a rhodium adatom on tungsten (211) was studied in PBEsol, where its nearest-neighbor W distance at the saddle point of the minimum-barrier hop equals 2.52 Å, its Δz from the clean surface's topmost atom, at the saddle point of the hop with the lowest activation energy equals 1.27 Å, its net Bader charge at the saddle point of the lowest-energy hopping path equals -0.58 e and its size of the adatom's Hirshfeld spin moment at the activated state of the easiest hop equals 0.00 μ_B.